Calculated properties

## the gas-phase dissociative ionization e⁻ + SiF2(OiPr) → SiF(OiPr)⁺ + F + 2 e⁻
ωB97M-V//ωB97X-D3(BJ) results
remark: not checked against measurements
minimum energy thermochemically required for the reaction at 0 K: 13.56 eV